First-principles data

1. Lu2Zn17 (R-3m), r2SCAN structure: LAK + Boltzmann transport with a constant mean free path (remark: the same calculation in r2SCAN missed its lab check; the mean Hall coefficient's sign depends on the scattering that is assumed) ordinary RH (B ∥ a, B → 0, 295 K) 1.04 ×10⁻¹⁰ m³/C, low-field ordinary Hall coeff. (295 K, B ∥ c, n-type negative) 2.83 ×10⁻¹⁰ m³/C, low-field ordinary Hall constant at 295 K, averaged over field directions (positive if hole-like) 1.64 ×10⁻¹⁰ m³/C
2. ReZrSi (P-62m, No. 189), r2SCAN-relaxed structure: r2SCAN+SOC + Boltzmann transport with a constant mean free path (remark: the same calculation in r2SCAN missed its lab check; so anisotropic that a polycrystal's value can lie far from the mean) ordinary RH (B ∥ a, B → 0, 295 K) 14.4 ×10⁻¹⁰ m³/C, low-field ordinary Hall coeff. (295 K, B ∥ c, n-type negative) 15.9 ×10⁻¹⁰ m³/C, low-field ordinary Hall constant at 295 K, averaged over field directions (positive if hole-like) 14.9 ×10⁻¹⁰ m³/C
3. AgPt5P (P4/mmm, No. 123), r2SCAN-relaxed structure: HSE06 + Boltzmann transport with a constant mean free path (remark: the same calculation in r2SCAN missed its lab check; the lattice has imaginary phonons at 295 K in one or more functionals; the mean Hall coefficient's sign depends on the scattering that is assumed) ordinary RH (B ∥ a, B → 0, 295 K) 0.977 ×10⁻¹⁰ m³/C, low-field ordinary Hall coeff. (295 K, B ∥ c, n-type negative) 0.460 ×10⁻¹⁰ m³/C, low-field ordinary Hall constant at 295 K, averaged over field directions (positive if hole-like) 0.804 ×10⁻¹⁰ m³/C
4. SrAu2 (Imma), r2SCAN structure, axes a < b < c: LAK + Boltzmann transport with a constant mean free path (remark: the same calculation in r2SCAN missed its lab check) ordinary RH (B ∥ a, B → 0, 295 K) -3.96 ×10⁻¹⁰ m³/C, ordinary low-field Hall coefficient RH for B ∥ b at 295 K (negative for electrons) -1.82 ×10⁻¹⁰ m³/C, low-field ordinary Hall coeff. (295 K, B ∥ c, n-type negative) -4.23 ×10⁻¹⁰ m³/C, low-field ordinary Hall constant at 295 K, averaged over field directions (positive if hole-like) -3.34 ×10⁻¹⁰ m³/C
5. beta-Pt3Nb, r2SCAN-optimized geometry with lattice parameters a < b < c: r2SCAN + Boltzmann transport with a constant relaxation time (remark: this method missed its lab check on Hall coefficients for a constant mean free path; the mean Hall coefficient's sign depends on the scattering that is assumed; so anisotropic that a polycrystal's value can lie far from the mean) low-field ordinary Hall constant at 295 K, averaged over field directions (positive if hole-like) 2.07 ×10⁻¹⁰ m³/C
6. Ni3B (Pnma), r2SCAN structure, axes c < a < b: LAK + Boltzmann transport with a constant mean free path (remark: the same calculation in r2SCAN missed its lab check; a component's sign depends on the scattering that is assumed) ordinary RH (B ∥ a, B → 0, 295 K) 0.200 ×10⁻¹⁰ m³/C, ordinary low-field Hall coefficient RH for B ∥ b at 295 K (negative for electrons) -0.029 ×10⁻¹⁰ m³/C, low-field ordinary Hall coeff. (295 K, B ∥ c, n-type negative) -2.29 ×10⁻¹⁰ m³/C, low-field ordinary Hall constant at 295 K, averaged over field directions (positive if hole-like) -0.706 ×10⁻¹⁰ m³/C
7. SrNi2Ge2 (I4/mmm), r2SCAN structure: r2SCAN + Boltzmann transport with a constant mean free path (remark: this method missed its lab check; the bands' parts of the mean Hall coefficient nearly cancel, so unequal scattering could change even its sign) ordinary RH (B ∥ a, B → 0, 295 K) 0.101 ×10⁻¹⁰ m³/C, low-field ordinary Hall coeff. (295 K, B ∥ c, n-type negative) 0.508 ×10⁻¹⁰ m³/C, low-field ordinary Hall constant at 295 K, averaged over field directions (positive if hole-like) 0.237 ×10⁻¹⁰ m³/C
8. TiOsGe (Ima2), r2SCAN structure, axes c < a < b: PBEsol + Boltzmann transport with a constant relaxation time (remark: the same calculation in r2SCAN missed its lab check on Hall coefficients for a constant mean free path; the mean Hall coefficient's sign depends on the scattering that is assumed; so anisotropic that a polycrystal's value can lie far from the mean) ordinary RH (B ∥ a, B → 0, 295 K) -7.75 ×10⁻¹⁰ m³/C, ordinary low-field Hall coefficient RH for B ∥ b at 295 K (negative for electrons) 3.93 ×10⁻¹⁰ m³/C, low-field ordinary Hall coeff. (295 K, B ∥ c, n-type negative) -3.88 ×10⁻¹⁰ m³/C, low-field ordinary Hall constant at 295 K, averaged over field directions (positive if hole-like) -2.57 ×10⁻¹⁰ m³/C
9. La2B3Cl (P-6m2, No. 187), r2SCAN-relaxed structure: r2SCAN + Boltzmann transport with a constant mean free path (remark: this method missed its lab check; the mean Hall coefficient's sign depends on the scattering that is assumed; the bands' parts of the mean Hall coefficient nearly cancel, so unequal scattering could change even its sign) ordinary RH (B ∥ a, B → 0, 295 K) -2.40 ×10⁻¹⁰ m³/C, low-field ordinary Hall coeff. (295 K, B ∥ c, n-type negative) -5.97 ×10⁻¹⁰ m³/C, low-field ordinary Hall constant at 295 K, averaged over field directions (positive if hole-like) -3.59 ×10⁻¹⁰ m³/C
10. LiPtIn2 (Fm-3m), r2SCAN structure: HSE06 + Boltzmann transport with a constant relaxation time (remark: the same calculation in r2SCAN missed its lab check on Hall coefficients for a constant mean free path) ordinary Hall coefficient for ωcτ ≪ 1 at 295 K (RH < 0 for electrons) 1.69 ×10⁻¹⁰ m³/C
11. TiPdGe (P-62m), r2SCAN structure: r2SCAN + Boltzmann transport with a constant relaxation time (remark: this method missed its lab check on Hall coefficients for a constant mean free path; the mean Hall coefficient's sign depends on the scattering that is assumed) ordinary RH (B ∥ a, B → 0, 295 K) 23.8 ×10⁻¹⁰ m³/C, low-field ordinary Hall coeff. (295 K, B ∥ c, n-type negative) 20.3 ×10⁻¹⁰ m³/C, low-field ordinary Hall constant at 295 K, averaged over field directions (positive if hole-like) 22.6 ×10⁻¹⁰ m³/C
12. CuLaGe2 (Cmcm, No. 63), crystal structure from r2SCAN, cell edges c, a, b in order of increasing length: PBEsol + Boltzmann transport with a constant mean free path (remark: the same calculation in r2SCAN missed its lab check; the mean Hall coefficient's sign depends on the scattering that is assumed; so anisotropic that a polycrystal's value can lie far from the mean) ordinary RH (B ∥ a, B → 0, 295 K) 6.27 ×10⁻¹⁰ m³/C, ordinary low-field Hall coefficient RH for B ∥ b at 295 K (negative for electrons) -2.06 ×10⁻¹⁰ m³/C, low-field ordinary Hall coeff. (295 K, B ∥ c, n-type negative) -1.60 ×10⁻¹⁰ m³/C, low-field ordinary Hall constant at 295 K, averaged over field directions (positive if hole-like) 0.868 ×10⁻¹⁰ m³/C